{"formula": "low-density amorphous structure of InGaZnO4 at 4.75 grams per cubic centimetre", "case": "O atom (bonded to 2 In and 1 Zn; to 3 In and 1 Zn without the defect; 3.51 Å from the defect) at an O vacancy (charge 0; the missing O was bonded to 2 In and 1 Zn; nearest metals In at 1.8 Å, Zn at 2.2 Å, In at 2.5 Å, Ga at 3.3 Å and In at 3.6 Å)", "xc": "r²SCAN", "remark": "such values missed their lab check; a learned potential made the glass; includes a lasting rearrangement of the glass", "C_Q(¹⁷O) [MHz]": 3.89, "EFG asymmetry parameter η": 0.57}
{"formula": "aqueous [FeF3(H2O)3]", "case": "octahedral, sextet", "xc": "B3LYP-D4/C-PCM with 12 explicit outer waters", "average Fe–F bond length [Å]": 1.915, "average Fe–Ow bond distance [Å]": 2.110, "number of H-bonds donated by the solute to the outer waters": 6, "total number of HBs accepted from the outer solvating waters": 5}
{"formula": "the 180° domain wall on (10-10) in wurtzite MgS", "case": "the zigzag inversion boundary IDB*, at -3% biaxial strain across the polar axis", "xc": "r²SCAN+rVV10", "remark": "this method missed its lab check", "normal expansion at the domain wall, δ⊥ [pm]": 7}
{"formula": "ordered Hf0.5Zr0.5O2", "sg": "Pc, No. 7", "case": "substitutional lanthanum on the zirconium site, polar orthorhombic phase, alternating Hf/Zr (001) layers, charge state -1", "xc": "r²SCAN", "Bader charge of one O atom 4.6 Å from the defect center [e]": -1.33}
{"formula": "Ga-Zn-O in the amorphous phase (Ga:Zn at. ratio 2:1)", "case": "Ga atom (bonded to 4 O; 2.95 Å from the defect) at an O vacancy (charge +2; the missing O was bonded to 2 Ga and 1 Zn; nearest metals Zn at 2.6 Å, Ga at 2.9 Å, Ga at 3.0 Å, Ga at 3.1 Å and Ga at 3.2 Å)", "xc": "r²SCAN", "remark": "such values missed their lab check; a learned potential made the glass", "⁷¹Ga QCC (C_Q) [MHz]": -29.9, "EFG asymmetry parameter η": 0.73}
{"formula": "the gas-phase abstraction SiH4 + Br → SiH3 + HBr", "xc": "collision-limit rate theory on r²SCAN-D4//ωB97X-D3(BJ)", "remark": "no saddle was found, and the real rate may be far lower", "log10 k∞ at 100 °C (upper limit, k∞ in cm³ molecule⁻¹ s⁻¹)": -9.3, "log10 k∞ at 200 °C (upper limit, k∞ in cm³ molecule⁻¹ s⁻¹)": -9.3, "log10 k∞ at 300 °C (upper limit, k∞ in cm³ molecule⁻¹ s⁻¹)": -9.3, "log10 k∞ at 400 °C (upper limit, k∞ in cm³ molecule⁻¹ s⁻¹)": -9.2}
{"formula": "the gas-phase ligand exchange MoF6 + AlH(CH3)2 → MoHF5 + Al(CH3)2F", "xc": "PBE0-D3(BJ)//ωB97X-D3(BJ)", "remark": "not checked against measurements", "singlet TS enthalpy at 298 K with respect to the isolated reactants (step 2 of 2) [kJ mol⁻¹]": -109.8}
{"formula": "nucleophilic cleavage by F⁻ of the Si–N bond in the Si(NH2)2F-NHSiH3 cluster model of Si3N4 in aqueous media", "case": "with 4 extra explicit water molecules and 1 M etchant, via an associative route", "xc": "ωB97M-V/SMD//B3LYP-D4", "remark": "this method missed its lab check; in ωB97M-V/SMD it lies below a neighboring minimum, so is no barrier from that side", "fourth transition-state free energy with respect to infinitely separated reactants (hydrogen transfer, 25 °C) [kJ mol⁻¹]": 39.3}
{"formula": "gaseous InCl(OtBu)", "case": "name: (tert-butoxo)chloroindium", "xc": "ωB97M-V without VV10//ωB97X-D3(BJ)", "dipole moment [D]": 3.83}
{"formula": "monoclinic hafnium dioxide", "case": "interstitial carbon atom, spin magnetic moments of 1 and 0 μB in charge states -1 and -2, respectively, metastable in charge state -1", "xc": "HSE06", "remark": "one charge is never the lowest (negative U)", "(-1/-2) double acceptor level above the valence band [eV]": 3.39, "(-1/-2) double acceptor level below the conduction band [eV]": 2.33}
{"formula": "TiN(111), with a full layer of O in the places of the next N, and H on one O in three", "case": "C atom (in C5H14AlO; bonded to 3 H and C; one of 2 alike) of reacted AlMe2(OiPr) (turned into C5H14AlO (with H from the slab, on O)), coverage 1.08 per nm²", "xc": "r²SCAN+rVV10", "remark": "an idealized termination; other products may be lower", "C-H bond distance [Å]": 1.09, "length of the C–C bond [Å]": 1.52, "height along the surface normal, measured from the adsorbate-free slab's topmost heavy atom [Å]": 3.0}
{"formula": "non-crystalline In–Ga–Zn oxide with [In]:[Ga]:[Zn] = 4:1:1", "case": "O atom (bonded to 4 In; 3.12 Å from the defect) at an O vacancy holding one H (charge -1; as H on metal; the missing O was bonded to 4 In; nearest metals Ga at 1.7 Å, In at 1.7 Å, In at 1.8 Å, In at 3.2 Å and Zn at 3.6 Å)", "xc": "HSE06 on r²SCAN geometries", "remark": "such values missed their lab check; a learned potential made the glass; it may ionize in a larger cell; metals trap two of the electrons, and in HSE06 such forms are almost never as stable as charge +1", "C_Q(¹⁷O) [MHz]": 1.85}